{"formula": "CdAl31As31Po", "sg": "R3m", "xc": "r²SCANh", "volume per atom [Å³ per atom]": 23.1}
{"formula": "triclinic Ir₆Pt₂B₈IBr₂", "sg": "P1̄", "xc": "DFT-r2SCAN", "volume per atom [Å³ per atom]": 19.5}
{"formula": "monoclinic Sb₂SeS₂", "sg": "P2₁/m", "xc": "r²SCAN+rVV10", "volume per atom [Å³ per atom]": 28.4}
{"formula": "NaTa7Sn2C6", "sg": "R3m", "xc": "DFT-r2SCAN", "volume per atom [Å³ per atom]": 13.8}